LDA predicts that the (001) facet of beta-antimony dioxide (C2/c, No. 15) (9.1-Å-thick slab) (remark: doubtful: it includes the strain energy of another functional's geometry) has a specific surface energy of 1.51 J/m^2. PBE predicts that the (11-20) facet of PbSnSSe (R3m, No. 160) (8.5-Å-thick slab) has a specific surface energy of 0.17 J/m^2. PBE gives the (110) facet of RuCoAl2 (P4/mmm, No. 123) (8.2-Å-thick slab) (remark: doubtful: it includes the strain energy of another functional's geometry) a specific surface energy of 2.19 J/m^2. PBEsol gives the (10-10) facet of TiNbC2 (R-3m, No. 166) (5.4-Å-thick slab) a specific surface energy of 4.01 J/m^2. PBEsol gives the (100) facet of naumannite (disilver selenide) (6.7-Å-thick slab) a specific surface energy of 0.37 J/m^2. r²SCAN+rVV10 predicts that the (001) facet of NiCu (C2/m, No. 12) (16.8-Å-thick slab) (remark: doubtful: it includes the strain energy of another functional's geometry) has a specific surface energy of 2.41 J/m^2. PBE gives the (001) facet of TiPt8 (I4/mmm, No. 139) (5.9-Å-thick slab) a specific surface energy of 2.05 J/m^2. LAK gives the (100) facet of Pb6S5Se (C2/m, No. 12) (6.4-Å-thick slab) (remark: doubtful: it includes the strain energy of another functional's geometry) a specific surface energy of 0.55 J/m^2. PBE predicts that the (11-20) facet of HgSnCO (R3m, No. 160) (3.6-Å-thick slab) has a specific surface energy of 0.48 J/m^2. PET-MAD-S 1.6+D3(BJ) (machine-learned potential) predicts that the (010) facet of Sb2SeTe2 (C2/m, No. 12) (8.4-Å-thick slab) has a specific surface energy of 0.38 J/m^2. PBEsol predicts that the (10-10) facet of Y2In (P6_3/mmc, No. 194) (18.5-Å-thick slab) has a specific surface energy of 1.20 J/m^2. PET-OMAD-S (machine-learned potential) predicts that the (11-20) surface of AuCuSn2 (P-3m1) (4.3 Å film) has a specific surface energy of 0.81 J/m^2. SevenNet-l3i5+D3(BJ) (machine-learned potential) gives the (100) facet of alpha-cristobalite germanium(IV) oxide (7.5-Å-thick slab) a specific surface energy of 0.63 J/m^2. PBE predicts that the (100) facet of Au3In (Pmmn, No. 59) (9.4-Å-thick slab) (remark: doubtful: it includes the strain energy of another functional's geometry) has a specific surface energy of 0.69 J/m^2. PET-OMAD-S (machine-learned potential) gives the (100) facet of SiWO4 (Cmmm, No. 65) (9.5-Å-thick slab) a specific surface energy of 1.91 J/m^2. r2SCAN predicts that the (100) facet of HInO2 (Pmn2_1, No. 31) (6.7-Å-thick slab) has a specific surface energy of 1.30 J/m^2. PET-MAD-S 1.6 (machine-learned potential) gives the (100) facet of ordered Ga0.5Al0.5As (Pmn2_1, No. 31) (6.1-Å-thick slab) a specific surface energy of 0.81 J/m^2. PBE predicts that the (001) facet of MgAg2 (Cmcm, No. 63) (11.9-Å-thick slab) (remark: doubtful: it includes the strain energy of another functional's geometry) has a specific surface energy of 0.73 J/m^2. WC gives the (001) facet of indium metal (I-43d, No. 220) (9.0-Å-thick slab) (remark: doubtful: it includes the strain energy of another functional's geometry) a specific surface energy of 0.56 J/m^2. In experiments on In (phase not stated), the mean surface energy is 0.674 J/m² (high temperature, printed temperature unit doubtful). rev-vdW-DF2 predicts that the (110) surface of Fe3Sn (Fm-3m) (8.4 Å film) (remark: doubtful: it includes the strain energy of another functional's geometry) has a specific surface energy of 1.69 J/m^2. r2SCAN predicts that the (10-10) facet of rubidium hexafluorostannate(IV) (P-3m1, No. 164) (10.7-Å-thick slab) (remark: doubtful: it includes the strain energy of another functional's geometry) has a specific surface energy of 0.21 J/m^2. PBE gives the (110) facet of TaOs2Al (Fm-3m, No. 225) (8.7-Å-thick slab) (remark: doubtful: it includes the strain energy of another functional's geometry) a specific surface energy of 2.76 J/m^2. PET-OMat-S (machine-learned potential) predicts that the (001) facet of FeRu (Fd-3m, No. 227) (7.3-Å-thick slab) (remark: not the ground state) has a specific surface energy of 2.55 J/m^2. optB86b-vdW gives the (001) surface of Pt2Mo-type VNi2 (Immm) (11.3 Å film) (remark: doubtful: it includes the strain energy of another functional's geometry) a specific surface energy of 3.03 J/m^2.